Calculated properties

Task: estimate the HSE06-D3//r²SCAN+rVV10 result for acetone adsorbed on bare α-MoO3(010) (coverage 0.77 per nm², intact).
Answer: adsorption energy, negative when adsorption is favourable -0.43 eV

Task: estimate the r2SCAN result for an O atom (bonded to 1 In and 2 Ga; 1.95 Å from the defect) at interstitial H (charge +1; as a hydroxyl; nearest metals Zn at 2.3 Å, Ga at 2.5 Å, In at 2.7 Å, Zn at 2.8 Å and Ga at 3.0 Å) in amorphous In-Ga-Zn-O (In:Ga:Zn = 1:2:1) (remark: such values missed their lab check; a learned potential made the glass; includes a lasting rearrangement of the glass).
Answer: ¹⁷O NMR quadrupolar coupling parameter C_Q 4.29 MHz and EFG asymmetry parameter η 0.72